Computed values

Formula	Space group	Case	experimental value	Functional	Remark	Result
Cs2CaI4	I4/mmm	-	-	DFT (r2SCAN)	-	G-modulus 5 GPa; modulus of elasticity 14 GPa
LiAs	P2₁/c	-	-	DFT (r2SCAN)	-	E_form of the lowest-energy stoichiometric antisite pair 1.81 eV
fcc Pt	-	spin-unpolarized	Pt (Fm-3m): cohesive energy 564.6 kJ/mol; Pt (native platinum, Fm-3m): density 21.45 g/cm³	DFT (r2SCAN)	-	calculated density 21.18 g/cm3; atomization energy per atom 5.68 eV per atom; N(EF) 1.916 per eV per atom
CaRb₂P₂O₆	R3̄m	-	-	hybrid DFT (HSE06)	-	calculated smallest valence-to-conduction band separation at the same k-point 7.15 eV; calculated Eg^SOC 6.35 eV; calculated density 3.54 g/cm3; decomposition energy ΔEd (compound minus competing phases) -3 meV per atom
AuBaO₂(2 0 1̄) surface	C2/m	-	-	DFT (r2SCAN)	may be polar	E_surf 0.70 J/m^2
SnGa₄Sb₂Te(1 0 2) surface	I4̄2m	-	-	the study of adsorption in HSE06 (starting from r2SCAN+rVV10's structures)	-	DFT-HSE06 adsorption energy of atomic oxygen 0.59 eV; DFT-HSE06 adsorption energy of atomic sulfur -0.38 eV; difference in adsorption energies (O minus S) at the HSE06 level 0.97 eV
CaGaP	Pnma	(210) surface	-	DFT (r2SCAN)	-	E_surf 0.76 J/m^2
MnRe₃Hf₂	P6₃/mmc	-	-	DFT (r2SCAN)	-	E_form of the lowest-energy stoichiometric antisite pair 0.55 eV